Simulation summary

[Mg(H3SiO4)(H2O)5]⁺(aq), octahedral, singlet, ligand bound by 1 O, protonated at O ×3; ligand, in any protonation state: silicate by B3LYP-D4/C-PCM with no outer waters → d(Mg–O_ligand) 1.989 Å, shortest bond distance between magnesium and an aqua ligand 2.105 Å, longest Mg–OH2 bond length 2.140 Å